Computed values

tetragonal LuNi2Ga2C (space group I4/mmm, #139) by DFT-r2SCAN => DOS within ~0.2 eV of EF 0.438 states/eV per atom
WReS4, nanosheet, uniaxially strained in-plane by +1%, normal to a shortest lattice vector by DFT (LDA) => DOS within ~0.2 eV of EF 0.443 states/eV per atom, strain-induced change in total energy 0.518 meV per atom, uniaxial stress (tension positive) 0.947 N/m
Y2C2IBr, sheet, +2% uniaxial strain along a shortest lattice vector by DFT-PBE => DOS within ~0.2 eV of EF 0.305 states/eV per atom, strain-induced change in total energy 2.179 meV per atom, uniaxial stress (tension positive) 1.862 N/m
hexagonal ZrN (space group P63/mmc, #194), ε_biax = -3% in the (0001) plane by DFT-PBEsol => DOS within ~0.2 eV of EF 0.293 states/eV per atom, strain-induced change in total energy 40.65 meV per atom, mean biaxial stress (tension positive) -18.67 GPa
WMoC (space group I-4m2), +1.6% uniaxial strain along [110] by DFT-PBE => DOS within ~0.2 eV of EF 0.414 states/eV per atom
orthorhombic WTiO4 (space group Cmmm, #65), +2% [010] uniaxial strain by DFT-PBEsol => DOS within ~0.2 eV of EF 0.580 states/eV per atom, strain-induced change in total energy 5.230 meV per atom, applied uniaxial stress (σ > 0 for tension) 8.158 GPa
orthorhombic FeNiB2 (space group Pmn21, #31), +2% (001) biaxial strain, out-of-plane dimension fixed by DFT-PBEsol (remark: doubtful) => DOS within ~0.2 eV of EF 0.311 states/eV per atom, strain-induced change in total energy 12.61 meV per atom
In2CuSn (space group P-3m1) by DFT (LDA) => DOS within ~0.2 eV of EF 0.431 states/eV per atom
WZr2TiSi4 (space group Pm) by rVV10 => DOS within ~0.2 eV of EF 0.577 states/eV per atom
Ga2PSb (space group P4/mmm), on the lattice of In2PSb by MS2 => DOS within ~0.2 eV of EF 0.674 states/eV per atom, mean Fermi velocity ⟨vF⟩ 7.056 10⁵ m/s
monoclinic PtPdTe4 (space group C2/m, #12), ε_biax = +1.6% in the (001) plane by optB88-vdW => DOS within ~0.2 eV of EF 0.456 states/eV per atom
trigonal ZrTaNb2N4 (space group P3m1, #156), ε_biax = -1.2% in the (0001) plane by DFT (LDA) => DOS within ~0.2 eV of EF 0.188 states/eV per atom, strain-induced change in total energy 7.213 meV per atom, mean biaxial stress (tension positive) -9.326 GPa